First-principles data

With WC, we obtain for Ga2AlNP2 (Imm2) a calculated band gap of 0.37 eV.